Simulation summary

triclinic SrAg2BiF8 (space group P-1, #2), neutral F monovacancy (next to 1 Ag, 1 Bi and 1 Sr), 36-site supercell by r²SCAN+SOC (remark: doubtful: the average over energy may be far from the value at the Fermi level itself, and can even change the other way) → electronic density of states near the Fermi level (within about 0.4 eV) 0.522 states/eV per atom
Nb4W2C5 (space group C2), P substituting for C (site 4 of 5), 1 in 15 by r²SCAN+rVV10+SOC → electronic density of states near the Fermi level (within about 0.4 eV) 0.421 states/eV per atom